CHCHCCHCH* + O* -> CHCHCCHC* + OH* on Ir (100) by harmonic transition-state theory on RPBE//rev-vdW-DF2 (remark: a lower minimum lies just before the saddle) => log10 of the forward rate constant in s⁻¹ (200 °C, per site at unit coverages) 6.2, log10 of the forward rate constant in s⁻¹ (300 °C, per site at unit coverages) 7.4, log10 of the forward rate constant in s⁻¹ (400 °C, per site at unit coverages) 8.2